harmonic transition-state theory on r2SCAN+rVV10//rev-vdW-DF2 predicts that the reaction NiCl2* + SiCl3* → NiCl* + SiCl4* on Ni/Si-terminated NiSi(010) (axes b < a < c) (remark: the same calculation in rev-vdW-DF2 missed its lab check on barriers) has a log10 of the forward rate constant in s⁻¹ (200 °C, per site at unit coverages) of 4.1, a log10 of the forward rate constant in s⁻¹ (300 °C, per site at unit coverages) of 5.7, a log10 of the forward rate constant in s⁻¹ (400 °C, per site at unit coverages) of 6.9 and a log10 of the backward rate constant in s⁻¹ (300 °C, per site at unit coverages) of 13.1.

rev-vdW-DF2 predicts that the band of the O-H stretch of weakly hydrogen-bonded OH bonded to Si (one mode per cell) at the reacting site after the step O-H* + HfCl4 → O-HfCl3* + HCl on α-cristobalite SiO$_{2}$(101) surface with 2.4 trimethylsiloxy and 2.4 OH groups per nm² (lateral cell size 1.6 nm²) (remark: such values missed their lab check in r2SCAN+rVV10; one of several forms of this termination; the product may have lower forms) has a harmonic wavenumber of 3673 cm-1.

binary-encounter-Bethe (BEB) theory on G0W0 levels//ωB97X-D3(BJ) predicts that gaseous Mo(CO)5(OH2) (name: aquapentacarbonylmolybdenum) (remark: not checked against measurements) has a peak total electron-impact ionization cross section of 24.4 Å² and an electron energy at the peak of the ionization cross section of 85 eV.

optB88-vdW//rev-vdW-DF2 predicts that Ni(TMEDA)Cl$_{2}$* + AlI$_{2}$* → Ni(TMEDA)Cl* + AlClI$_{2}$* on Al-terminated NiAl(100) (tmeda: tetramethylethylenediamine) (remark: this method puts whole depositions too far uphill; an adsorbate has partly split) has a reaction energy (each species adsorbed separately) of -0.20 eV.